Simulation summary

Crystal & Symmetry & System & Functional & HSE06+TS exfoliation energy [meV Å⁻²] \\
\hline
tetragonal BiOCl & #130 & scheme: MBD-FI, parts: layers & HSE06+TS (on r2SCAN+rVV10's structures) & 9.9 \\